First-principles data

Task: estimate the r2SCAN meta-GGA result for B19 MoIr in Pmma.
Answer: density ρ 16.24 g/cc, energy above the lowest-energy combination of other phases -69 meV atom⁻¹, cohesive energy Ec 6.72 eV atom⁻¹ and N(EF) 0.65 per eV per atom

Q: What does r²SCAN+U give for rhombohedral In3VO6 in #148?
A: The density ρ is 6.58 g/cc and the energy above the lowest-energy combination of other phases is 31 meV atom⁻¹.

Q: What does GGA-PBEsol give for cubic Y3Cu3Sb4 in #220?
A: The density ρ is 7.42 g/cc and the energy above the lowest-energy combination of other phases is -36 meV atom⁻¹.

Task: estimate the r2SCAN meta-GGA result for tetragonal Pd5InAs in #123.
Answer: density ρ 10.60 g/cc, energy above the lowest-energy combination of other phases -43 meV atom⁻¹, cohesive energy Ec 4.21 eV atom⁻¹ and N(EF) 0.15 per eV per atom

Q: What does r2SCAN meta-GGA give for monoclinic LaNb2O6 in #12?
A: The density ρ is 5.45 g/cc, the energy above the lowest-energy combination of other phases is 70 meV atom⁻¹, the cohesive energy Ec is 6.90 eV atom⁻¹ and the N(EF) is 0.08 per eV per atom.

Task: estimate the r2SCAN meta-GGA result for Ti2ZnGe3 in Amm2.
Answer: density ρ 6.69 g/cc, energy above the lowest-energy combination of other phases 46 meV atom⁻¹, cohesive energy Ec 4.14 eV atom⁻¹ and N(EF) 0.47 per eV per atom

Task: estimate the GGA-PBEsol result for orthorhombic iron diboride (FeB2) in #62.
Answer: density ρ 6.10 g/cc and energy above the lowest-energy combination of other phases -68 meV atom⁻¹

Q: What does r²SCAN+U give for cubic NaCu6ScO8 in #200?
A: The density ρ is 5.82 g/cc and the energy above the lowest-energy combination of other phases is 52 meV atom⁻¹.

Task: estimate the r2SCAN meta-GGA result for trigonal Sc6HO in #163.
Answer: density ρ 3.28 g/cc, energy above the lowest-energy combination of other phases 52 meV atom⁻¹, cohesive energy Ec 4.55 eV atom⁻¹ and N(EF) 0.80 per eV per atom

Q: What does r2SCAN meta-GGA give for trigonal calcium orthogermanate (Ca2GeO4) in #164?
A: The density ρ is 3.52 g/cc, the energy above the lowest-energy combination of other phases is 80 meV atom⁻¹ and the cohesive energy Ec is 5.50 eV atom⁻¹.
In the lab, Ca2GeO4 (γ, olivine type, Pnma) shows a density of 3.53 g/cm³.

Task: estimate the r2SCAN meta-GGA result for tetragonal BaLa8Ir5 in #87.
Answer: density ρ 8.21 g/cc, energy above the lowest-energy combination of other phases 175 meV atom⁻¹, cohesive energy Ec 5.43 eV atom⁻¹ and N(EF) 0.89 per eV per atom

Task: estimate the r²SCAN+D4 result for rhombohedral Si5Se6 in #166.
Answer: density ρ 4.48 g/cc, energy above the lowest-energy combination of other phases 373 meV atom⁻¹ and N(EF) 0.25 per eV per atom

Q: What does r2SCAN meta-GGA give for rhombohedral Gd6IrO12 in #148?
A: The density ρ is 8.25 g/cc, the energy above the lowest-energy combination of other phases is -28 meV atom⁻¹ and the cohesive energy Ec is 6.59 eV atom⁻¹.

Q: What does r²SCAN+rVV10 give for CrSiS3 in R-3?
A: The density ρ is 3.11 g/cc, the energy above the lowest-energy combination of other phases is 24 meV atom⁻¹ and the cohesive energy Ec is 4.39 eV atom⁻¹.

Q: What does r2SCAN meta-GGA give for trigonal potassium tellurite (K2TeO3) in #147?
A: The density ρ is 3.49 g/cc, the energy above the lowest-energy combination of other phases is -104 meV atom⁻¹ and the cohesive energy Ec is 3.72 eV atom⁻¹.

Q: What does r²SCAN+rVV10 give for monoclinic Y2Bi2O in #12?
A: The density ρ is 7.95 g/cc, the energy above the lowest-energy combination of other phases is 94 meV atom⁻¹, the cohesive energy Ec is 5.17 eV atom⁻¹ and the N(EF) is 0.20 per eV per atom.